With r²SCAN+U, we obtain for the magnesium nickel oxide Mg7NiO8 (P4/mmm, no. 123) an average volume per atom of 9.3 A^3/atom.